First-principles data

Calculations on LaYGa2Al2 in P-3m1 with DFT (PBEsol) (remark: without LO-TO splitting) yield a top zone-centre optical mode of 349 cm-1.

With hybrid DFT (HSE06), we obtain for SrZn2AlSi in C2 a calculated band gap of 0.00 eV.